DFT results

formula	space group	case	functional	remark	result
Nb4Te3	R-3m	on the lattice of Bi4Te3	DFT (PBE)	-	average DOS within approximately ±0.2 eV of the Fermi level 0.852 states/eV per atom
delafossite AlAuO2	R-3m	-	DFT-LDA	doubtful	mh* (harmonic average over directions) 0.420 m_0
Zn6Te5Se	P31m	-	r2SCAN meta-GGA	-	density 5.568 g/cm³; mean nearest-neighbor separation 2.569 Å; unit cell dimension a 7.378 Å; c lattice constant 7.017 Å; Se-site bond length averaged over the 4 nearest neighbours 2.482 Å
Hf3TiO8	P-4m2	at 4 GPa	DFT (PBE)	-	ΔV/V0 -2.275 %
Re3VP4	Pmm2	-	DFT (PBE)	-	formation energy per atom -0.37 eV per atom
MoSSe	P-3m1	-	PBE0@PBE	-	calculated minimum vertical band gap 2.778 eV
W3MoS8	P-6m2	+0.5% uniaxial strain along [1-100]	CHGNet 0.3.0+D3(BJ) (machine-learned potential)	-	strain energy 0.154 meV atom⁻¹; uniaxial normal stress (compression negative) 0.593 GPa
ZnSiN2	R-3m	strained +3.6% in shear between [0001] and [11-20]	DFT (PBE)	-	CBM effective mass 0.38 m_0